First-principles data

- tetragonal AgH4WNSe4 (I-4): HSE06+D3 ρ_calc 5.095 g/cc, ⟨d_NN⟩ 1.765 Å, unit cell dimension a 8.262 Å, c lattice constant 5.974 Å, mean distance between the Se site and its first-shell neighbors 2.331 Å
- Sr2AgHgBi2 (P3m1), +1.5% biaxial strain in the (0001) plane, other dimensions held: MS1 DOS near E_F (about ±0.4 eV) 0.272 states/eV per atom
- TiNb3Co7Ag (R3m): PET-OMat-S (machine-learned potential) E_form -0.1 eV atom⁻¹
- orthorhombic Sn3Pd2RhY2La (Amm2): mBEEF DOS near E_F (about ±0.2 eV) 0.492 states/eV per atom